| Crystal | Space group | System | Functional | Remark | Result |
|---|---|---|---|---|---|
| C | Fd-3m | Cu on C's site, charge +1, spin 1, about C3v symmetry, nucleus: C with 4 C at 1.54 to 1.56 Å, 2.95 Å from the atom with the most spin, mean of 3 alike | HSE | - | isotropic ¹³C hyperfine coupling a 3.59 MHz; axial ¹³C hyperfine coupling b (A∥ = a + 2b) -0.50 MHz; net spin on the atom (in its Voronoi cell) 0.012 electrons; net s spin on the atom (in its PAW sphere) 0.001 electrons; net p spin on the atom (in its PAW sphere) 0.008 electrons |
| 4H-silicon carbide | P6_3mc, no. 186 | H–Ge complex (H_i–Ge_Si), 4H polytype, charge 0, spin 1/2, on the quasi-cubic site of Si, about Cs symmetry, nucleus: C with 4 Si at 1.88 to 1.90 Å, 2.3 Å from the atom with the most spin | PBEsol on HSE06 geometries | this charge is never the stable one | isotropic ¹³C hyperfine coupling a 14.3 MHz; axial ¹³C hyperfine coupling b (A∥ = a + 2b) 4.40 MHz; net spin on the atom (in its Voronoi cell) 0.041 electrons |
| α-quartz silica | - | C on the Si site (CSi), charge -1, spin 1/2, about C1 symmetry, nucleus: C with 3 O at 1.33 to 1.36 Å, part of the defect and with the most spin | HSE | this charge is never the stable one | isotropic ¹³C hyperfine coupling a 425 MHz; axial ¹³C hyperfine coupling b (A∥ = a + 2b) 72.3 MHz; net spin on the atom (in its Voronoi cell) 0.667 electrons; net s spin on the atom (in its PAW sphere) 0.066 electrons; net p spin on the atom (in its PAW sphere) 0.354 electrons |
| silicon (Si) | - | Co–C complex (Co_i–C_Si), charge 0, spin 1/2, about C2v symmetry, nucleus: C with 4 Si at 1.97 to 1.99 Å, part of the defect, 3.12 Å from the atom with the most spin | PBEsol on HSE06 geometries | - | isotropic ¹³C hyperfine coupling a -19.8 MHz; axial ¹³C hyperfine coupling b (A∥ = a + 2b) 0.07 MHz; net spin on the atom (in its Voronoi cell) -0.009 electrons |
| α-alumina | - | N–C complex (NO–CAl), charge +1, spin 1/2, about C1 symmetry, nucleus: C with 2 O at 1.31 Å and 1 N at 1.33 Å, part of the defect, 1.33 Å from the atom with the most spin | r²SCAN on HSE06 geometries | this charge is never the stable one; in a test radical the isotropic part was over 25% off the all-electron value | isotropic ¹³C hyperfine coupling a -24.7 MHz; axial ¹³C hyperfine coupling b (A∥ = a + 2b) 2.07 MHz |